{"compound": "AlGaNaF7", "space_group": "Imma", "system": "element: Na, temperature: 600, vacancies: 2", "method": "PET-MAD, by classical dynamics", "remark": "an upper limit", "log10 of Na's tracer diffusion coefficient (or its upper limit) at 600 K with 2% of its sites empty, in dynamics under a universal potential [cm²/s]": -6.38, "log10 of Na's ionic conductivity (or its upper limit) at 600 K with 2% of its sites empty, in dynamics under a universal potential [S/cm]": -2.01}
{"compound": "NaScGaF7", "space_group": "C2", "system": "element: Na, temperature: 600, vacancies: 2", "method": "PET-MAD, by classical dynamics", "remark": "an upper limit", "log10 of Na's tracer diffusion coefficient (or its upper limit) at 600 K with 2% of its sites empty, in dynamics under a universal potential [cm²/s]": -7.34, "log10 of Na's ionic conductivity (or its upper limit) at 600 K with 2% of its sites empty, in dynamics under a universal potential [S/cm]": -2.98}